amorphous In-Zn oxide (In:Zn = 1:3), Zn atom (bonded to 4 O; 3.92 Å from the defect) at interstitial H (charge -1; as H on metal; nearest metals Zn at 1.7 Å, Zn at 1.7 Å, Zn at 2.5 Å, Zn at 2.7 Å and Zn at 2.8 Å) by r2SCAN (remark: not checked against measurements; a learned potential made the glass; usually not the lowest form at this charge; without the cell's charged background, about 0.2 eV higher per unit of positive charge; with the core hole its sign may differ) -> initial-state Zn 1s binding energy relative to the average for zinc in the defect-free film -0.14 eV, initial-state contribution to the Zn 1s binding energy shift, referenced to the same atom with no defect present -0.04 eV
amorphous In-Ga-Zn oxide (In:Ga:Zn = 1:1:2), O atom (neighbours Ga at 1.82 Å (which has 4 O), Zn at 1.92 Å (4 O), Zn at 1.95 Å (3 O); 3.47 Å from the defect) at an O vacancy (charge 0; the missing O was bonded to 2 In and 2 Zn; nearest metals Zn at 1.7 Å, In at 2.2 Å, In at 2.6 Å, Zn at 3.0 Å and Ga at 3.1 Å), 1 eV broadening, energy scale calibrated to ZnO's measured peak by LAK with a full core hole on r²SCAN geometries (remark: such values missed their lab check; a learned potential made the glass) -> O K-edge absorption threshold (taken at a cross-section of 0.25 Mb) 531.99 eV, O K-edge XAS centroid (528–548 eV) 538.80 eV, oxygen K-edge absorption peak energy (1st of 2 peaks) 534.8 eV, photon energy of O K-edge absorption peak 2 of 2 537.5 eV
Si(111) with a full layer of Cl, one on each top Si atom, etch step (*Si)3SiCl + HF(g) → (*Si)2SiClF + *SiH (HF breaking the Si-Si back bond), 1.15 nm² cell by r²SCAN+rVV10 (remark: not checked against measurements) -> adsorption energy of the unreacted molecule (negative = exothermic) -0.17 eV
SiI₃OC(CH₃)(CHC(CH₃)(O))(ads) → acac(ads) + SiI₃(ads) on CoSi(100) (Co/Si-terminated), acac: acetylacetonate by rev-vdW-DF2 (remark: not checked against measurements; a lower, chelated state may have been missed) -> surface reaction energy ΔE, each adsorbate in its own cell -1.21 eV
gaseous TiCl(OMe)2, name: chlorodimethoxotitanium by ωB97M-V without VV10//ωB97X-D3(BJ) (remark: not checked against measurements) -> orientationally averaged static electronic polarizability 13.0 Å3
the reaction CH3OH* → CH3O* + H* on Ru(0001) precovered with 1.9 (EtCp) per nm², 1.59 nm² cell by rev-vdW-DF2 -> O-H bond length in the transition state (breaking bond) 1.40 angstrom, magnitude of the imaginary frequency at the transition state in the rigid-slab approximation 1127 cm⁻¹, net Bader charge of the adsorbate at the transition state -0.40 e, ZPVE correction to the forward barrier height -0.21 eV
clean W(110) surface, reaction HfCl4 → HfCl3* + Cl* at a full inhibitor layer of bis(dimethylamino)dimethylsilane (bound by SiMe2(NMe2)2 → SiC4H12N* + C2H6N*; 1.3 per nm²), 1.48 nm² cell by r²SCAN+rVV10 (remark: the inhibitors move aside, over an unknown barrier) -> qB(reacting W, TS) from Bader charge analysis 0.06 e, qB(reacting Hf, TS) from Bader charge analysis 1.99 e, qB(reacting Cl, TS) from Bader charge analysis -0.66 e
a-SiO₂ slab with 4.1 surface OH per nm², reaction C5H13O2Si* + H* → C3H8 + C2H6O2Si* at a full inhibitor layer of trimethoxy(propyl)silane (bound by Si(nPr)(OMe)3 + H* → SiC5H13O2* + CH4O; 2.8 per nm²), 1.45 nm² cell by ωB97M-V//r²SCAN+rVV10 (remark: r2SCAN+rVV10 missed its lab check on layers' densities and losses; one patch of a glass that a learned potential made; the slab has a lower form) -> reaction energy to the adsorbed products -0.78 eV, overall reaction energy to the desorbed, non-interacting products -0.55 eV, desorption energy E_des of the gas-phase product 0.24 eV
bare hexagonal La₂O₃(0001) surface, C atom (in C2H3O2; bonded to 3 H and C) of reacted acetic acid (split into C2H3O2 (on La) and H (on O)), coverage 0.83 per nm² by r²SCAN+rVV10 (remark: other products may be lower) -> shortest C–H bond length 1.09 angstrom, d_max(C–H) 1.10 angstrom, bond distance R(C–C) 1.51 angstrom, z − z(top heavy atom of the adsorbate-free surface) 2.9 angstrom
[Sn(C₃H₂O₄)(OH)₄]2- in aqueous media, octahedral, singlet, ligand bound by 2 carboxyl O; ligand, in any protonation state: malonate by B3LYP-D4/C-PCM with no outer waters -> oxygen–hydrogen bond length for the most positive hydrogen 0.969 angstrom, ZPE 275.4 kJ mol⁻¹, coordination number of tin 6
IrAl (Pm-3m), freestanding nanowire (growth direction [110], diameter 1.21 nm), 36 atoms per repeat, as Al18Ir18 by RPBE on rescaled r²SCAN geometries (remark: not checked against measurements) -> energy ΔE above the bulk crystalline phase (T = 0 K) 0.663 eV atom⁻¹, excess energy per unit nominal surface area at 0 K 2.33 J m-2
hydroxylated α-Al₂O₃(0001) surface with 15.3 bridging OH groups per nm², surface O atom (bonded to H and 2 Al, and to Hf of the adsorbate; donating 2 H bonds to O; level with the adsorbate-free surface's top heavy atom) beside the adsorbed product of the step O-H* + O-Hf(OH)3* → (O)2Hf(OH)2* + H2O (earlier: HfCl4 binds at O-H and loses Cl as HCl, then H2O replaces the grafted group's Cl with OH, releasing HCl (three times)), coverage 0.73 per nm² by r²SCAN+rVV10 (remark: the product may have lower forms) -> d_O-H 0.98 angstrom, shortest O–Al bond length 1.84 angstrom, d_max(O–Al) 2.00 angstrom, O–Hf(ads) bond length 2.33 angstrom, minimum hydrogen–acceptor distance in hydrogen bonds donated to oxygen 2.07 angstrom
neutral V atom interacting with a neutral Hf atom in vacuum, lowest electronic state found, relative to the separate atoms by scalar-relativistic LDA (remark: not checked against measurements; lacks spin-orbit coupling, which matters here) -> pair interaction energy at an interatomic distance of 1.6 Å 0.294 eV, pair interaction energy at an interatomic distance of 1.8 Å -3.247 eV, pair interaction energy at an interatomic distance of 2 Å -3.920 eV
TiN(111) with 1 ML NH on the next N sites and adsorbed WCl₅, coverage 1.08 per nm², intact by vdW-DF2 (remark: not checked against measurements; an idealized termination) -> adsorption energy, negative when adsorption is favourable -1.49 eV
substrate-free 1L-InSe with one adsorbed N atom by HSE06 (remark: the same atoms are lower as another defect; such sites, shapes and spins missed their lab check) -> q_Bader(N), charge state 0 -0.94 e, M_tot (spin only, q = -1) 0.0 μ_B, d_min(N–Se) in charge state -1 1.75 angstrom, out-of-plane height of N above the monolayer's outer atomic plane in the -1 charge state 0.58 angstrom, q_Bader(N), charge state -1 -1.22 e
monoclinic gallium oxide, O monovacancy, on the O site with 4 Ga neighbours at a mean 2.01 Å, net spin 0 μB at charge +2 and 1 μB at charge +1, in a metastable form at charge +1 by r2SCAN (remark: one charge is never the lowest (negative U); this method missed its lab check) -> double donor level (+/2+) above Ev 2.91 eV, double donor level (+/2+) below Ec 0.12 eV